{"formula": "orthorhombic Ca₂Pd₂Si", "sg": "#43", "xc": "MS1", "electronic density of states near the Fermi level (within about 0.4 eV) [states/eV per atom]": 0.377}